{"formula": "rhombohedral InCdPSe", "sg": "R3m", "case": "-4.5% uniaxial strain along [0001]", "xc": "DFT-r2SCAN", "mean transverse strain [%]": 1.287}
{"formula": "PbTe", "sg": "P63/mmc", "case": "+1.6% uniaxial strain along [11-20]", "xc": "DFT-HSE06", "mean transverse strain [%]": -0.485}
{"formula": "rhombohedral In2ScYN4", "sg": "R-3m", "case": "+1.6% uniaxial strain along [0001]", "xc": "DFT-PBEsol", "mean transverse strain [%]": -0.322}
{"formula": "beta-cristobalite-type germanium(IV) oxide", "sg": "I-42d", "case": "-1.2% uniaxial strain along [001]", "xc": "DFT-HSE06", "mean transverse strain [%]": 0.394}
{"formula": "tetragonal PdPtHf4", "sg": "P4/mmm", "case": "-2.4% uniaxial strain along [001]", "xc": "DFT-r2SCAN", "mean transverse strain [%]": 0.823}
{"formula": "rhombohedral Zn2HgMg2Se5", "sg": "R3m", "case": "+3% uniaxial strain along [11-20]", "xc": "DFT-HSE06", "mean transverse strain [%]": -0.967}
{"formula": "B8 aluminium arsenide", "case": "-1% uniaxial strain along [0001]", "xc": "DFT-r2SCAN", "mean transverse strain [%]": 0.241}
{"formula": "Cs3Ag2Cl2Br3", "sg": "I4/mmm", "case": "-2% uniaxial strain along [110]", "xc": "DFT-r2SCAN", "mean transverse strain [%]": 0.433}
{"formula": "GaCl", "sg": "Cmcm", "case": "+0.8% uniaxial strain along [001]", "xc": "rVV10", "mean transverse strain [%]": -0.476}
{"formula": "trigonal Al2InN3", "sg": "P-3m1", "case": "-0.8% uniaxial strain along [11-20]", "xc": "DFT-r2SCAN", "mean transverse strain [%]": 0.181}
{"formula": "tetragonal NiPdCaP2", "sg": "I-4m2", "case": "+1.2% uniaxial strain along [001]", "xc": "DFT-r2SCAN", "mean transverse strain [%]": -0.390}
{"formula": "AgGaSe2", "sg": "P-4m2", "case": "+0.8% uniaxial strain along [110]", "xc": "DFT-r2SCAN", "mean transverse strain [%]": -0.328}